First-principles data

indium phosphide, substitutional Co on the In site (Co(In)) / r2SCAN+rVV10 with HSE06 band edges (remark: less sure for a partly filled d or f shell; a charge may not be stable; this method missed its lab check) / E(2+/0) - E_VBM 0.01 eV / E_CBM - E(2+/0) 1.40 eV
Pd5GaP (P4/mmm), r2SCAN structure / r2SCAN + spin-orbit coupling + Boltzmann transport with a constant mean free path (remark: the same calculation in r2SCAN missed its lab check; the lattice has imaginary phonons at 295 K in one or more functionals; the mean Hall coefficient's sign depends on the scattering that is assumed) / low-field ordinary Hall constant at 295 K for a field applied along the a direction (positive if hole-like) -3.09 ×10⁻¹⁰ m³/C / low-field ordinary R_H (295 K, H ∥ c) -1.17 ×10⁻¹⁰ m³/C / ordinary R_H at 295 K (low-field limit, directional average, negative if electron-like) -2.45 ×10⁻¹⁰ m³/C
a parallel bilayer of WSe2 sliding from AbA BcB to AbA CaC stacking, under a vertical pressure of 2 GPa, sites lettered from the bottom, anions in capitals / DFT-LDA (remark: the same calculation in r2SCAN+rVV10 missed its lab check) / domain wall (DW) width (shear type, Frenkel-Kontorova estimate) 2.88 nm
α-cristobalite SiO₂(101) surface with 4.9 single silanols/nm², etch step (*O)3Si(CH3) + HF(g) → (*O)2SiF(CH3) + *OH (HF breaking the Si-O back bond), 1.63 nm² surface cell / r2SCAN+rVV10 / vacuum-aligned HOMO level of the starting slab -7.98 eV / E_LUMO − E_vac of the slab before reaction -1.35 eV / dipole change Δμ per cell along the outward surface normal (TS minus starting surface) -0.12 e Å
amorphous HfO₂ film surface with an areal OH density of 6.7/nm², thiophene adsorbed, 1.19 nm² supercell / r2SCAN+rVV10 (remark: not checked against measurements; one patch of a glass that a learned potential made) / molecular adsorption energy, E(surface + molecule) − E(surface) − E(molecule) -0.78 eV
aqueous conversion of [In(C3H2O4)2(H2O)2]⁻ (octahedral, singlet, ligand bound by 4 carboxyl O) to [In(C3H2O4)2(H2O)3]⁻ (octahedral, singlet, ligand bound by 3 carboxyl O), balanced by liquid water; ligand, in any protonation state: malonate / PBE0-D3(BJ)/SMD//B3LYP-D4 with no outer waters (remark: not checked against measurements; a structure keeps a stray imaginary mode) / standard free energy change ΔG° at 25 °C 20.5 kJ mol⁻¹
wurtzite Al₀.₈₆Sc₀.₁₄N(0001) thin-film capacitor with its top and bottom Pt(111) electrodes shorted together, single-domain film of 8 cation layers, minority cations ordered in zigzag chains, sharp interfaces, fcc Pt electrodes strained to the film lattice / TASK on r2SCAN+rVV10 geometries (remark: the same calculation in HSE06 missed its lab check) / n-type SBH (polarization away from the interface) 2.90 eV / electron barrier height for polarization directed toward the interface 3.15 eV / hole barrier height for polarization directed away from the interface 1.69 eV / p-type SBH (polarization into the interface) 1.44 eV
Te-substituted brookite TiO₂ (4 Te replacing Ti per 8 formula units), SG P1, 1 SQS cell, unstressed / HSE06 on r2SCAN+rVV10 geometries (remark: not checked against measurements; the brookite cell's phonons weren't tested) / calculated bandgap energy 3.60 eV
surface reaction Al(N(CH₃)₂)3F(ads) → Al(N(CH₃)₂)3(ads) + F(ads) on Al₃Ti(110) with Al termination / RPBE//rev-vdW-DF2 / activation energy (E_a) relative to the adsorbed reactant state 0.43 eV
cyclo[C(C(C)(CH₂))CCHC(CH₂)CHCH]* + O* → cyclo[C(C(C)(CH₂))CCC(CH₂)CHCH]* + OH* on Ru(101̄5) / rev-vdW-DF2 (remark: not checked against measurements) / ΔE_rxn (species adsorbed separately) 0.18 eV
amorphous InGaZnO4, O atom (neighbours Ga at 1.86 Å (which has 4 O), Zn at 1.99 Å (4 O), In at 2.14 Å (6 O); 2.71 Å from the defect) at an O vacancy (charge 0; the missing O was bonded to 3 In and 1 Zn; nearest metals In at 1.5 Å, In at 2.0 Å, In at 2.4 Å, Zn at 2.5 Å and Zn at 3.1 Å) / r²SCAN (remark: such values missed their lab check; a learned potential made the glass) / ¹⁷O NMR quadrupolar coupling parameter C_Q 3.66 MHz / EFG asymmetry parameter η 0.59
magnesium- and tantalum-codoped wurtzite AlN, with 16.7% and 8.33% of cation sites occupied, respectively, uniform switching path through layered-hexagonal, (0001) film, ε_biax = +3%, one quasirandom Al₃₆Mg₈Ta₄N₄₈ cell / GGA-PBEsol (remark: the same calculation in r2SCAN+rVV10 missed its lab check; real films switch at far lower fields) / E_c,int from the path's maximum slope, forward direction 12.1 MV/cm / homogeneous-switching coercive field from the path's steepest slope, backward 10.7 MV/cm
In-Ga-Zn oxide (amorphous, 3:1:1 metal atomic ratio), O atom (bonded to 3 In and 1 Zn; 3.22 Å from the defect) at an O vacancy (charge 0; the missing O was bonded to 3 In; nearest metals In at 1.7 Å, In at 1.8 Å, In at 2.2 Å, In at 3.2 Å and Ga at 3.6 Å) / LAK on r2SCAN geometries (remark: such values missed their lab check; a learned potential made the glass) / ¹⁷O NMR quadrupolar coupling parameter C_Q 2.11 MHz
Σ67 (337)[1-10] symmetric tilt grain boundary in fcc Ag / r²SCAN (remark: this method missed its lab check; a lower structure may exist; may depend on the cell's size) / grain-boundary energy γ_GB 0.375 J m⁻² / area-normalised excess volume 0.19 Å
Pt₂CuIn (P4/mmm) / PBEsol + Boltzmann transport (remark: the same calculation in r2SCAN missed its lab check) / phonon-limited electrical resistivity along a at 673 K 20.3 μΩ cm / phonon-limited electrical resistivity along c at 673 K 12.4 μΩ cm / phonon-limited electrical resistivity at 673 K, averaged over directions 16.8 μΩ cm
sapphire (aluminum oxide), substitutional Hf on the Al site (Hf(Al)), charge 0, spin 1/2, about C3 symmetry, nucleus: O with 4 Al at 1.86 to 1.98 Å, 3.3 Å from the atom with the most spin, mean of 3 alike / r2SCAN on HSE06 geometries / ¹⁷O quadrupolar coupling constant C_Q 2.21 MHz / spin density integrated over the atom's Voronoi cell 0.033 electrons
molecular H₂ at an interstitial site in a-Ga-Zn-O (Ga:Zn atomic ratio 1:5), Fermi level at the bottom of the conduction band, with H₂ gas as the reference state / r²SCAN (remark: a learned potential made the glass; not checked against measurements) / standard deviation of the formation energy of intact H₂ over void-adjacent sites in charge state 0 0.09 eV
amorphous Si₃N₄ surface with 4.3 NH₂ nm⁻² and 4.3 NH nm⁻², reaction NH2* + OctPO3H2 → C8H18O3P* + NH3 (OctPO3H2 = octylphosphonic acid), 2.33 nm² supercell / rev-vdW-DF2//r2SCAN+rVV10 (remark: not checked against measurements; its edge-sharing tetrahedra may be unusually reactive; one patch of a glass that a learned potential made; other bonds change too; the slab has a lower form) / reaction energy to the adsorbed products, relative to the separated reactants -1.93 eV / E(separated products) − E(separated reactants) -1.15 eV / energy of desorption of the volatile product 0.77 eV
gas-phase reaction BCl2(O2CH) → BCl2 + O2CH / a collision-limit estimate on PBE0-D3(BJ) (remark: not checked against measurements) / common logarithm of an upper bound on the high-pressure-limit rate constant in s⁻¹ at 200 °C -38.0 / common logarithm of an upper bound on the high-pressure-limit rate constant in s⁻¹ at 300 °C -28.1 / common logarithm of an upper bound on the high-pressure-limit rate constant in s⁻¹ at 400 °C -21.1
two-atom system of uncharged Y and I in free space, pair energy minus the sum of the isolated-atom energies, lowest state found / scalar-relativistic r2SCAN (remark: not checked against measurements) / energy relative to the separated atoms at R = 1.4 Å 60.51 eV / energy relative to the separated atoms at R = 1.5 Å 42.48 eV / energy relative to the separated atoms at R = 1.6 Å 29.18 eV / energy relative to the separated atoms at R = 1.8 Å 12.33 eV / energy relative to the separated atoms at R = 2 Å 3.589 eV / energy relative to the separated atoms at R = 2.2 Å -0.776 eV
gas-phase silyl group transfer between Al(CH₃)₂Cl and Si₂H₆ producing Al(SiH₃)(CH₃)Cl and SiH₃CH₃ / ωB97X-D3(BJ) / Al-Si bond length in the first product (bond formed by the reaction) 2.43 Å / Mayer bond order of the new Al-Si bond in the first product 0.93 / Hirshfeld stockholder charge on the first product's aluminum atom 0.48 e / distance between the newly bonded Si and C atoms in the second product 1.87 Å / MBO of the newly formed Si–C bond in product 2 1.10 / partial atomic charge of silicon in the second product (Hirshfeld method) 0.31 e
bixbyite indium(III) oxide (Ia3̄), Fe in an interstitial position (Feᵢ), in the lowest-lying minimum on its diffusion path / HSE (remark: not checked against measurements) / defect relaxation volume in charge state +3 at E_F = E_VBM 11.5 Å³ / relaxation volume ΔV_rel of the +3 charge state, Fermi energy at the conduction band edge 29.3 Å³
carbon (Fd3̄m), substitutional vanadium, charge state +1, V relaxed off-center / HSE (remark: from a small supercell, whose images affect the defect strongly) / on-site force constant of V along the softest direction 26.0 eV/Å² / on-site force constant of V along the intermediate principal axis 61.2 eV/Å² / on-site IFC of V (stiffest axis) 61.2 eV/Å²
hcp calcium / r2SCAN + spin-orbit coupling (remark: not checked against measurements) / ballistic conductance per unit area across the (0001) plane 0.486 ×10¹⁵ S/m² / ballistic conductance per unit area across the (101̄0) plane 0.424 ×10¹⁵ S/m² / ballistic conductance per unit area across the (112̄0) plane 0.429 ×10¹⁵ S/m² / ballistic conductance per unit area across the (101̄1) plane 0.455 ×10¹⁵ S/m² / ballistic conductance per area, mean over all planes 0.456 ×10¹⁵ S/m²